Calculated properties

Q: What does a mean-field microkinetic model on r²SCAN+rVV10//rev-vdW-DF2 (worse than guessing on published processes) give for molybdenum thermal ALD on the Mo(321) surface by alternating MoO2Br2 and NH3 pulses (doses: 10 Pa for 2 s then 100 Pa for 10 s, with 5 s purges) (remark: this model missed its lab check; every site acts as a step edge in the model; saturation is unsure, as dense layers rebuild the surface; no growth of Mo, with solid MoN favoured; that may be false, as this functional puts deposition too far uphill)?
A: The net Mo growth per cycle at 100 °C is 0.00 atoms/nm².

Q: What does RPBE//r²SCAN+rVV10 give for the reaction TiCl3* → TiCl2* + Cl* (further dissociation; following TiCl4 → TiCl3* + Cl*; the grafted Ti is bonded to one N of the surface) on bare TiN(100) (1.16 nm² cell) (remark: not checked against measurements)?
A: The energy of reaction is 0.87 eV and the ΔEr to the product at the lowest-energy site found is 0.64 eV.